Computed values

With DFT (r2SCAN), we obtain for Mo_Sc at the Σ5 (310)[001] STGB in L1₂ Al3Sc (X_Sc substitutional at the GB, distance to GB plane 0.4 Å, one X atom per 1.06 nm²) (remark: not checked against measurements) a segregation energy from a substitutional site in bulk Al3Sc (negative if bound) of -0.07 eV.

Calculations on P substituting for Al at the coincidence interface of Al3Sc(111) with Ti(0001) (one solute atom per 0.87 nm², matched at 1:4 surface cells, rotated by 0°, Ti strained by -1.6% and -1.6%) with DFT (PBEsol) (remark: not checked against measurements; an idealized interface, with no sites tried inside the Ti; a lower structure may exist; a lower, rearranged form isn't counted) yield a segregation energy from a substitutional site in bulk Al3Sc (negative if bound) (most stable site) of -0.87 eV.

Calculations on S substituting for Sc at the metastable form of the coincidence interface of Al3Sc(111) with N-terminated wurtzite AlN(000-1) (one solute atom per 1.16 nm², matched at 4:13 surface cells, rotated by 13.9°, AlN strained by 3.2% and 3.2%) with RPBE (remark: not checked against measurements; an idealized interface, with no sites tried inside the AlN; the clean interface may be only metastable; the solute relaxes over 1 Å off that site) yield a segregation energy from a substitutional site in bulk Al3Sc (negative if bound) (most stable site) of -3.11 eV.

Calculations on substitutional Sc on Al sites at the Al3Sc(111)/O-terminated α-quartz SiO2(0001) coincidence interface (0.87 nm² per antisite atom, 3:4 surface unit cells, rotation angle 30°, misfit strains of 1.7% and 1.7% taken up by SiO2) with RPBE (remark: not checked against measurements; an idealized interface, with no sites tried inside the SiO2; the partner has distorted; a lower structure may exist) yield a segregation energy from a substitutional site in bulk Al3Sc (negative if bound) (most stable site) of -1.68 eV.

Calculations on chlorine on Sc sites in the Al3Sc(111) / N-terminated TiN(111) coincidence interface (one solute atom per 0.87 nm², with TiN strained -3.4% and -3.4% to fit a 1:4 surface-cell match at 0° rotation) with DFT (PBEsol) (remark: not checked against measurements; an idealized interface, with no sites tried inside the TiN) yield a segregation energy from a substitutional site in bulk Al3Sc (negative if bound) (most stable site) of -0.91 eV.

With RPBE, we obtain for S substituting for Al at the coincidence interface of Al3Sc(111) with Ru(0001) (one solute atom per 0.87 nm², matched at 3:13 surface cells, rotated by 16.1°, Ru strained by 2.7% and 2.7%) (remark: not checked against measurements; an idealized interface, with no sites tried inside the Ru; the two sides sheared, so it depends on the coverage) a segregation energy from a substitutional site in bulk Al3Sc (negative if bound) (most stable site) of -0.85 eV.

With RPBE, we obtain for S substituting for Sc at the coincidence interface of Al3Sc(111) with Si-terminated 3C-SiC(111) (one solute atom per 1.16 nm², with SiC strained 4.1% and 4.1% to fit a 4:13 surface-cell match at 13.9° rotation) (remark: not checked against measurements; an idealized interface, with no sites tried inside the SiC) a segregation energy from a substitutional site in bulk Al3Sc (negative if bound) (most stable site) of -2.05 eV.

With rev-vdW-DF2, we obtain for P substituting for Al at the coincidence interface of Al3Sc(111) with two sheets of graphene (one solute atom per 0.87 nm², matched at 3:16 surface cells, rotated by 30°, graphene strained by 1.8% and 1.8%) (remark: not checked against measurements; an idealized interface, with no sites tried inside the graphene) a segregation energy from a substitutional site in bulk Al3Sc (negative if bound) (most stable site) of -1.05 eV.

Calculations on Cl substituting for Sc at the Al3Sc(111)/Ta-terminated WC-type TaN(0001) coincidence interface (one solute atom per 0.87 nm², with TaN strained -1.6% and -1.6% to fit a 1:4 surface-cell match at 0° rotation) with DFT (r2SCAN) (remark: not checked against measurements; an idealized interface, with no sites tried inside the TaN) yield a segregation energy from a substitutional site in bulk Al3Sc (negative if bound) (most stable site) of -1.18 eV.